Calculated properties

interstitial H near the interface of nitrided SiO2 on 4H-SiC(11-20), 1.5 Å into the 4H-SiC from interface 2, bonded to 1 N at charge +1, bonded to 2 Si at charge -1 by r2SCAN meta-GGA (remark: one site in one model; a metastable level in HSE06; the same calculation in HSE06 missed its lab check) → transition level above valence band of 4H-SiC (+1/0) 1.42 eV
O vacancy near the Al<sub>2</sub>O<sub>3</sub>/4H-SiC(0001) interface, 0.8 Å into the amorphous Al2O3 from interface 1, the Si face, (0001), of 4H-SiC against Al2O3, at a site bonded to 1 Al + 1 Si by TASK (remark: one site in one model; a metastable level in HSE06; a lower structure may be missing; the same calculation in HSE06 missed its lab check) → transition level above valence band of 4H-SiC (+2/+1) 0.69 eV